crystal	symmetry	method	result
Ga4Al2N5P	Cm	r2SCAN	volume 12.4 Å³/atom
trigonal CaSn2Te3	P-3m1	mTASK	median energy of the optical transitions 3.326 eV